DFT results

Zr2RhAu3 [P4mm], (110) surface by RPBE -> RPBE adsorption energy of O -0.72 eV